{"formula": "Ga2 S1 Te1", "case": "ultrathin sheet", "xc": "CHGNet 0.3.0 (machine-learned potential)", "energy of mixing from GaS and GaTe as such sheets [meV/atom]": 18.19}